rev-vdW-DF2 predicts that the reaction SiH3Cl* → SiH3* + Cl* on Si-terminated tetragonal MoSi2(112) precovered with 1.8 C6H6 per nm² (1.65 nm² cell) has a transition-state Si–Cl bond length for the bond being broken of 2.34 Å, an abs(ν_imag) at the TS, rigid slab of 174 cm-1, a q_Bader(ads) at the TS of -0.26 e and a ZPVE correction to the forward barrier height of -0.03 eV.
rev-vdW-DF2 gives the dissociation of Si₂Cl₆* into SiCl₂SiCl₃* and Cl* on the Si-terminated TaSi₂(101̄2) surface precovered with 11.8 Si atoms/nm² (1.53 nm² cell) a transition-state Si–Cl bond length for the bond being broken of 2.16 Å, an abs(ν_imag) at the TS, rigid slab of 68 cm-1, a q_Bader(ads) at the TS of -0.35 e and a ZPVE correction to the forward barrier height of -0.02 eV.